Calculated properties

With rSCAN, we obtain for hexagonal NaKRbSb (P6₃mc) a computed band gap of 0.67 eV.

Calculations on tetragonal InScY₂N₄ (P4mm) (+2% (001) biaxial strain) with HSE06 yield a computed band gap of 1.49 eV.

Calculations on rhombohedral C₅N₄ (R3c) (at 1.5 GPa) with r2SCAN+D4 yield a computed band gap of 5.96 eV.

With vdW-DF-C09, we obtain for ScAg3As2O8 (C2/m) (at 6 GPa) a computed band gap of 1.03 eV.

With HSE06+D3(BJ), we obtain for trigonal Sn₃TiS₆Te₂ (P3m1) (uniaxially strained by -4.5% along [112̄0], zero transverse strain) a computed band gap of 0.00 eV.

With LAK, we obtain for trigonal Cu₂ScCaSi₂ (P3̄m1) (constrained to the CaScCu₂Ga₂ lattice) a computed band gap of 0.00 eV.

Calculations on trigonal Hg₂Cd₃MgS₆ (P3m1) (-0.8% [112̄0] uniaxial strain) with HSE06 yield a computed band gap of 1.34 eV.

Calculations on Cd4Hg2Se4TeS (Cm) with AM05 yield a computed band gap of 0.00 eV.